Computed values

GGA-PBEsol run on orthorhombic Pd3Se2 in Cmcm, orthorhombic, (100) surface, 5.4 Å thick film finished: vacuum work function = 4.89 eV
HSE03 run on tetragonal NiCu2Al3 in P4/mmm, tetragonal, (110) surface, 10.4 Å thick film finished: vacuum work function = 4.65 eV
r²SCAN run on monoclinic V3Rh7 in C2/m, monoclinic, (100) surface, 13.3 Å thick film finished: vacuum work function = 4.26 eV
HSE06 run on Hf4VC5 in I4/mmm, (110) surface, 9.1 Å film finished: vacuum work function = 3.77 eV
HSE06 run on ZrMoN in P4/nmm, (100) surface, 11.2 Å film finished: vacuum work function = 3.11 eV
HSE06 run on TaRu, (010) thin film, approximately 10 Å thick, with Ni on the outermost Ru sites finished: vacuum work function = 5.02 eV
GGA-PBEsol run on TiCoGe, (10-10) thin film, approximately 10 Å thick, indexed in the ordered unit cell, with Mo on the outermost Co sites finished: vacuum work function = 4.26 eV
GAM run on monoclinic SrYO in C2/m, monoclinic, (110) surface, 7.8 Å thick film finished: vacuum work function = 2.59 eV
EV93 run on orthorhombic In6AsSb5 in Amm2, orthorhombic, (110) surface, 8.4 Å thick film finished: vacuum work function = 3.61 eV
TM run on monoclinic RuO2 in C2/m, monoclinic, (110) surface, 9.0 Å thick film finished: vacuum work function = 4.60 eV [experiment: RuO2 (tetragonal, P42/mnm): work function = 5.2 eV]
r²SCAN+SOC run on tetragonal BaMgPtGe2 in I-4m2, tetragonal, (100) surface, 4.4 Å thick film finished: vacuum work function = 2.65 eV
GGA-PBEsol run on tetragonal MgLaRhSi2 in I-4m2, tetragonal, (100) surface, 4.1 Å thick film finished: vacuum work function = 3.09 eV
HSE06 run on tetragonal CaPt2GaSi in P4/nmm, tetragonal, (100) surface, 8.3 Å thick film finished: vacuum work function = 3.93 eV
rev-vdW-DF2 run on orthorhombic FeCoPI in Pmm2, orthorhombic, 2D slab, 1 monolayer (remark: doubtful) finished: vacuum work function = 3.28 eV
r²SCAN run on rhombohedral Hf3N in R-3c, rhombohedral, (10-10) surface, 8.0 Å thick film finished: vacuum work function = 3.19 eV
GGA-PBEsol run on ZrRh2 in Pnma, (100) surface, 11.1 Å film finished: vacuum work function = 3.97 eV
HSE06 run on orthorhombic Pd2NiTe2 in Ibam, orthorhombic, (110) surface, 10.9 Å thick film finished: vacuum work function = 4.66 eV
LDA run on trigonal Mn2Ga2Sn in P-3m1, trigonal, (0001) surface, 5.0 Å thick film finished: vacuum work function = 4.85 eV
optB86b-vdW run on cubic MgRuNiGa in F-43m, cubic, (110) surface, 4.2 Å thick film finished: vacuum work function = 3.94 eV
GGA-PBEsol run on hexagonal V2NAs in P63/mmc, hexagonal, (11-20) surface, 4.6 Å thick film finished: vacuum work function = 4.42 eV
r²SCAN run on trigonal Sr2PtIn6 in P-3m1, trigonal, (10-10) surface, 22.8 Å thick film finished: vacuum work function = 3.12 eV
HSE06 run on TaCo in P63/mmc, (10-10) surface, 8.6 Å film finished: vacuum work function = 4.53 eV
r²SCAN+SOC run on V8Ir in I4/mmm, (100) surface, 13.3 Å film finished: vacuum work function = 3.95 eV
r²SCAN+SOC run on Ga2Sn2Bi in P4/mbm, (100) surface, 8.5 Å film finished: vacuum work function = 4.22 eV